Formula & Symmetry & System & Theory & Remark & Electron affinity [eV] & experiment \\
\hline
HgGeCl$_6$ & - & isolated sheet & DFT (PBEsol) & - & 4.97 & - \\
GeSb$_2$Se$_4$ & - & isolated sheet & vdW-DF-cx & doubtful & 5.68 & - \\
indium nitride & - & slab model of the (110) surface, about 11 Å thick, with Ga for the outermost In & DFT (PBEsol) & - & 5.16 & - \\
hafnium silicate (110) surface & F$\bar{4}$3m & 8.7 Å film & DFT (PBEsol) & - & 5.02 & - \\
LiBGeO4 & I-4 & (100) surface, 11.4 Å film & r2SCAN meta-GGA & - & 3.63 & - \\
GeSSe & P3m1 & isolated sheet, 2 layers & HSE06+D3(BJ) & doubtful: the step to a band edge, which was taken from another method's bands, may not hold here & 5.36 & - \\
Sc2AlN3 & P-3m1 & (10-10) surface, 5.4 Å film & DFT-LDA & - & 3.56 & - \\
PbCl2-type thorium disulfide (001) surface & Pnma & 4.3 Å film & DFT-LDA & - & 4.03 & - \\
BiSbGa$_2$Te$_6$ & Pm & isolated sheet, 2 layers & PBE+D3(BJ) & doubtful & 4.45 & - \\
α-cristobalite SiO2 & P41212 & (001) surface, 8.5 Å film & r2SCAN+rVV10 & - & 3.90 & SiO2 (phase not stated): electron affinity = 0.9 eV \\
cinnabar-type mercury telluride (10$\bar{1}$0) surface & - & 15.1 Å film & DFT-LDA & - & 4.49 & HgTe (F-43m): electron affinity = 5.5 eV \\
ordered WS$_{0.5}$Se$_{1.5}$ & Pmc2$_1$ & isolated sheet, 2 layers & r2SCAN+D3(BJ) & doubtful & 4.13 & - \\
WSeTe & P$\bar{3}$m1 & isolated sheet, 4 layers & HSE06@PBE & - & 3.20 & - \\
LiBSe$_2$ (11$\bar{2}$0) surface & P3m1 & 8.8 Å film & PBE+D3(BJ) & - & 3.16 & - \\
titanium disulfide (110) surface & Pca2$_1$ & 12.7 Å film & HSE03 & - & 4.61 & - \\
2H-silicon carbide (11$\bar{2}$0) surface & P6$_3$mc & 6.2 Å film, hydrogen-capped & DFT (PBEsol) & - & 2.03 & - \\
HfSeS & - & isolated sheet & vdW-DF-cx & - & 5.23 & - \\
GaN & - & (110) film, about 11 Å thick & PBE+D4 & - & 4.18 & - \\
aluminum nitride (11$\bar{2}$0) surface & - & 6.3 Å film & r2SCAN+D4 & - & 2.62 & AlN (P63mc): electron affinity = 1.9 eV \\
Bi$_6$Te$_5$SSe$_3$ & - & isolated sheet & r2SCAN+D3(BJ) & doubtful & 4.96 & - \\
2H-Si$_{0.5}$Ge$_{0.5}$ (11$\bar{2}$0) surface & - & 7.8 Å film, hydrogen-capped & DFT-LDA & - & 3.32 & - \\
BiSbTe$_3$ & P2$_1$/m & isolated sheet, 2 layers & PBE+D3(BJ) & - & 4.34 & - \\
zinc telluride (110) surface & - & 8.7 Å film & r2SCAN meta-GGA & - & 3.13 & ZnTe (zincblende, F-43m): electron affinity = 3.53 eV (300 K) \\
MgCd$_2$Zn$_2$Te$_5$ (11$\bar{2}$0) surface & R3m & 6.7 Å film & DFT (PBEsol) & - & 3.65 & - \\
zuktamrurite (iron diphosphide) & - & (010) slab, 16.9 Å film & r2SCAN+rVV10 & doubtful & 5.26 & - \\
Mg$_2$SnSiN$_4$ (100) surface & I$\bar{4}$ & 9.5 Å film & PBE+D3 & - & 5.10 & - \\
CaZn$_2$AsSb (11$\bar{2}$0) surface & P3m1 & 8.5 Å film & r2SCAN meta-GGA & - & 3.20 & - \\
ordered Mo$_{0.5}$W$_{0.5}$S$_2$ & - & isolated sheet & r2SCAN meta-GGA & - & 4.20 & - \\
PbGe (110) surface & F$\bar{4}$3m & 4.6 Å film & DFT (PBE) & - & 4.00 & - \\
tungsten ditelluride & - & isolated sheet & DFT (PBE) & - & 3.63 & - \\
BaNCSCl & P21/m & (010) surface, 9.2 Å film & DFT (PBE) & - & 1.54 & - \\
Al$_2$AsN (010) surface & Cm & 5.4 Å film & r2SCAN meta-GGA & - & 3.43 & - \\